First-principles data

- ScPd₆Sb (scandium palladium antimonide) (P4/mmm, #123): GGA-PBEsol mean density of states in a window of roughly ±0.2 eV centred on EF 0.312 states/eV per atom
- In2Ga3P5 (Imm2), +1.6% biaxial strain in the (100) plane, other dimensions held: DD-RSH-CAM calculated electronic band gap 1.62 eV [measured: Ga0.6In0.4P (alloy, F-43m): optical gap = 1.85 eV (approximate, 3.5-4 nm film made by ion implantation on GaP(111), optical absorption)]
- Ti₂GeN (P6₃/mmc, #194): LDA (remark: doubtful: it includes the strain energy of another functional's geometry) E_form -1.60 eV per atom
- HfGeSi₂O₈ (P3, #143), -0.8% biaxial strain in the (0001) plane: HSE06@PBE calculated electronic band gap 6.44 eV
- Pb₂Sn₂MgS₅ (lead tin magnesium sulfide) (R3m, #160), at 6 GPa: r²SCAN cell volume per atom 22.1 Å^3/atom
- Co-Zn compound CoZn (Pmmn, #59): r²SCAN net magnetization 0.79 μB/atom
- TiSnSe (P4/nmm): GGA-PBEsol incompressibility 99 GPa
- IrHgS₄ (iridium mercury sulfide) (P2/m, #10): r²SCAN mean density of states in a window of roughly ±0.2 eV centred on EF 0.444 states/eV per atom, Hill shear modulus 26.07 GPa, E_Hill 68.68 GPa, Poisson's ratio (Hill) 0.317, polycrystalline longitudinal sound velocity 3.646 km/s, transverse wave speed cT in a polycrystalline solid 1.886 km/s